[dielectric-dependent PBE0] a-La₀.₆P₀.₄O₁.₉/4H-SiC (remark: a learned potential made the glass): computed insulator gap = 7.24 eV
[r2SCAN] PtGe2 on InGaAs2(001): interface energy = 0.823 J/m²
[r2SCAN+rVV10] Al-terminated γ-LiAlO2-structured lithium aluminate (101)/titanium aluminide (101) interface: spacing = 1.90 Å
[r2SCAN] Ga₃Hf₄Lu₂N₃ (Cmcm): net magnetic moment = 0.0 μB per atom